According to RPBE//r2SCAN+rVV10, the reaction SiH2(NHtBu)2 → SiH2(NHtBu)* + NHtBu* (dissociative adsorption) on bare α-Al2O3(0001) (1.37 nm² supercell) (remark: r2SCAN+rVV10 missed its lab check on barriers; other bonds change too) has a reverse barrier of 1.11 eV.

According to rev-vdW-DF2, an ordered monolayer of the carboxylic acid C12H24O3 (R-COOH → RCOO* + H*, R = 11-hydroxyundecyl, H* on a surface anion) on bare monoclinic ZrO2(-111) (4.51 molecules per nm², 2 per cell) (remark: this kind of calculation missed its lab check; such changes were mostly too negative) has a change in work function on coating (the step in the vacuum level, with no band bending) of -1.27 eV.

At the PBE0-D3(BJ)//ωB97X-D3(BJ) level, the pre-reaction complex for the gas-phase abstraction reaction Ta(CH3O)5 + F → Ta(CH3O)4(HCHO) + HF (spin doublet) (remark: not checked against measurements) shows an enthalpy at 298 K relative to the separated reactants of -238.3 kJ/mol.

At the r2SCAN+rVV10//rev-vdW-DF2 level, the reaction SiF2CH3* → SiFCH3* + F* on Si-terminated ZrSi2(021) (axes c < a < b) (remark: the same calculation in rev-vdW-DF2 missed its lab check) shows an activation barrier from the adsorbed reactant of 1.20 eV.

According to r2SCAN+rVV10//rev-vdW-DF2, C2H4(ads) → 2 CH2(ads) on Ni2Al3(10-11) with Al termination (remark: not checked against measurements) has a reaction energy (each species adsorbed separately) of -0.25 eV.

According to LAK on r2SCAN geometries, an O atom (bonded to 4 Zn; 3.21 Å from the defect) at an O vacancy (charge 0; the missing O was bonded to 1 In and 3 Zn; nearest metals Zn at 1.7 Å, In at 1.8 Å, Zn at 2.1 Å, Zn at 2.2 Å and Zn at 3.2 Å) in amorphous In-Zn oxide (In:Zn = 1:5) (remark: such values missed their lab check; a learned potential made the glass; includes a lasting rearrangement of the glass) has a quadrupole coupling C_Q of ¹⁷O of 1.38 MHz.

At the r2SCAN+rVV10 level, an Y adatom on Rh(100) (remark: this method missed its lab check on barriers; the program warned about an electronic state) shows a hopping diffusion barrier in the easiest direction of 0.503 eV.

At the PBE0-D3(BJ) on r2SCAN+rVV10 geometries level, one N2 molecule in amorphous Ga2O3 (at one cell's bottleneck, in a ring of 6 Ga and 6 O atoms, centred 1.78 Å from the nearest atom of the undisturbed glass, closest contact N to O 2.30 Å) (remark: not checked against measurements; a learned potential made the glass; bonds of the glass change; for the intact gas, which may also react with the glass; one of the path's saddles is unconfirmed, so the barrier may be too low; a lower path may be missing) shows a barrier to permeation (highest point of the easiest path through the glass, relative to the free gas) of 4.47 eV and a barrier to diffusion (highest point of the easiest path through the glass, relative to the lowest site) of 4.22 eV.

At the TASK on r2SCAN geometries level, Zn2SnO4 (P4122) doped with 1.5×10^21 cm^-3 Ge on Zn sites (6.25% substitution) (ordered array of neutral impurities, 4 nearest-neighbor O, pure host's r2SCAN lattice, local symmetry 2, spin-orbit coupling neglected) (remark: not checked against measurements; another form is close in energy, and other methods may prefer it) shows a shift of the valence band edge on doping (aligned at the host's cores) of -0.021 eV, a spectral weight kept by the valence band edge of 97 % and a share of the valence band edge on Ge of 0.1 %.

At the DFT (PBEsol) level, a lone F adatom on an octahedrally coordinated (1T) PtSe2 monolayer (remark: not checked against measurements) shows an adsorption energy from the free atom (negative if bound) of -2.562 eV.

At the ωB97X-D3(BJ) level, the gas-phase protolysis B(CH3)3 + HBr → BBr(CH3)2 + CH4 shows an activation entropy at 298 K and 1 bar (from separated reactants, singlet path) of -156.3 J/(mol K) and a zero-point contribution to the activation enthalpy (from separated reactants, singlet path) of 7.7 kJ/mol.

According to HSE06 ΔSCF on r2SCAN+rVV10 geometries, an N atom (in C2H6N; bonded to 2 C, and to Sn of the surface) of reacted HfCp(NMe2)3 (split into C9H17HfN2 (on O) and C2H6N (on Sn)) on bare rutile SnO2(110) (coverage 0.78 per nm²) (remark: not checked against measurements; other products may be lower) has a core-level N 1s binding-energy shift (relative to N bonded to 2 C and Hf in gaseous HfCp(NMe2)3, a mean over 3 such atoms) of 0.78 eV.

According to rev-vdW-DF2, SiCH3 on Si-precovered (13.4 nm⁻²) Ni-terminated δ-Ni2Si(100), b<a<c (surface cell area 1.05 nm²) has a net Bader charge on the adsorbate of 0.25 e, a work function change on adsorption of -0.31 eV and a highest harmonic wavenumber of the adsorbate of 3024 cm-1.

At the r2SCAN on HSE06 geometries level, Li replacing Ga in zincblende gallium monophosphide (F-43m) (charge -1, spin 1/2, about C3v symmetry, nucleus: Ga with 4 P at 2.31 to 2.38 Å, 4.6 Å from the atom with the most spin, mean of 6 alike) shows a net spin on the atom (in its Voronoi cell) of 0.000 electrons.

According to RPBE on r2SCAN+rVV10 geometries, a shorted capacitor of tetragonal (P4mm) PbTiO3 (001) on SrO-ended SrRuO3(001) and under SrO-ended SrVO3(001) (17 cation planes thick, ending in TiO2, cubic perovskite SrRuO3 and cubic perovskite SrVO3 strained to fit the film, abrupt single-domain model, polarized away from the top interface) (remark: not checked against measurements; carriers spilled into the film in r2SCAN+rVV10, so barriers and fields reflect a pinned band edge, not the interface) has an out-of-plane electric field in the film (negative if it opposes the polarization) of -3.4 MV/cm.

At the binary-encounter-Bethe (BEB) theory on G0W0 levels//ωB97X-D3(BJ) level, gaseous Hf(NHMe)(OMe)3 (name: trimethoxo(methylamido)hafnium) (remark: not checked against measurements) shows an electron-impact ionization rate coefficient (Maxwellian electrons, kT = 2 eV) of 7.2e-16 m³/s, an electron-impact ionization rate coefficient (Maxwellian electrons, kT = 3 eV) of 5.4e-15 m³/s, an electron-impact ionization rate coefficient (Maxwellian electrons, kT = 5 eV) of 3.4e-14 m³/s and an electron-impact ionization rate coefficient (Maxwellian electrons, kT = 10 eV) of 1.7e-13 m³/s.

According to PBE0-D3(BJ)/SMD//B3LYP-D4, Zr-O bond scission in Zr(OSiH3)2(OH)-OSiH3 (Zr silicate cluster model) by H2O2 in water without O-O bond cleavage (microsolvated by 3 extra waters, 1 mol/L etchant, metal binds the entering ligand first) (remark: this method missed its lab check; includes the metal's uptake of water; the metal may hold too few waters; forms with a further bridge, which can be much lower, were left out) has a Gibbs energy of the third intermediate relative to the separated reactants (with the bond whole and a new group other than water on the metal, 25 °C) of -5.4 kJ/mol, a Gibbs energy of the fourth transition state relative to the separated reactants (Zr-O breaks, 25 °C) of 14.6 kJ/mol and a Gibbs energy of the product complex relative to the separated reactants (25 °C) of -1.5 kJ/mol.

At the optB88-vdW//rev-vdW-DF2 level, Si2Cl6* dissociation to 2 SiCl3* on the Si termination of NbSi2(10-12), precovered with 13.7 Si per nm² (surface cell area 1.53 nm²) (remark: the same calculation in rev-vdW-DF2 missed its lab check on clean surfaces' barriers; the layer has a lower arrangement that the search missed; DFT didn't follow the whole path) shows an activation barrier from the adsorbed reactant of 0.58 eV and an energy of the transition state relative to the gas-phase reactant of -0.21 eV.

At the PBEsol on rescaled r2SCAN geometries level, He in an interstitial position in tantalum(IV) carbide (Fm-3m) (He(g) → He at the minimum-energy site, neighbors: 4 C, 4 Ta) (remark: not checked against measurements) shows a solution energy (without zero-point energy) of 5.90 eV and a solution energy (with zero-point energy from r2SCAN) of 6.04 eV.

According to r2SCAN meta-GGA, an O atom (bonded to 1 In and 2 Zn; to 1 In and 3 Zn without the defect; 2.41 Å from the defect) at an O vacancy (charge +2; the missing O was bonded to 2 In and 1 Zn; nearest metals In at 2.1 Å, Zn at 2.2 Å, In at 2.3 Å, Zn at 2.6 Å and Zn at 3.2 Å) in amorphous In-Zn oxide (In:Zn = 1:2) (remark: such values missed their lab check; a learned potential made the glass) has a quadrupole coupling C_Q of ¹⁷O of 2.73 MHz and a field-gradient asymmetry η of 0.83.

At the HSE06 ΔSCF on r2SCAN+rVV10 geometries level, an N atom (bonded to 3 H, and to Hf of the surface; donating an H bond to O) of intact adsorbed NH3 on (001)-oriented monoclinic HfO2 after surface hydroxylation (7.6 × 10¹⁴ OH/cm² in bridging sites) (θ = 0.95 nm⁻²) (remark: its lab check passed, but had no case like this) shows a core-level N 1s binding energy (from the vacuum level of the adsorbate-free surface, calibrated to one measured line) of 405.31 eV.

According to DFT (PBEsol), Na in an interstitial position in zincblende zinc monosulfide (F-43m) (in the lowest-energy configuration along its migration path) (remark: not checked against measurements) has a relaxation volume (charge +1, Fermi level at the valence band top) of 16.7 Å³ and a relaxation volume (charge +1, Fermi level at the conduction band bottom) of 25.4 Å³.

At the r2SCAN meta-GGA level, a Ga atom (bonded to 4 O; 3.51 Å from the defect) at interstitial H (charge -1; as H on metal; nearest metals Ga at 1.7 Å, Zn at 1.8 Å, Zn at 2.3 Å, Ga at 2.4 Å and Ga at 3.5 Å) in amorphous oxide with a metal composition of In:Ga:Zn = 1:1:2 (remark: such values missed their lab check; a learned potential made the glass; usually not the lowest form at this charge) shows a quadrupole coupling C_Q of ⁷¹Ga of -11.8 MHz and a field-gradient asymmetry η of 0.70.

At the r2SCAN molecular dynamics level, the recoil ejection of MoBr2 from the surface of clean Mo(110) surface after addition of 7.2 Br/nm² (MoBr2 kicked as a unit along the outward surface normal, shared ligands included, bound by 10 Mo-Mo and 4 Br-Mo bonds, Mo 2.08 Å below the topmost atom, 0.84 nm² supercell, T = 0 K, one 9.642 eV recoil trajectory) shows a largest displacement in the slab (as the MoBr2 comes clear) of 0.65 Å.